First-principles data

## Gd3YSc4O12 in Pm
DFT-PBEsol results
mean atomic volume: 12 Å3/atom

## SrNbNO2 in I4cm
SevenNet-0 (machine-learned potential) results
mean atomic volume: 14 Å3/atom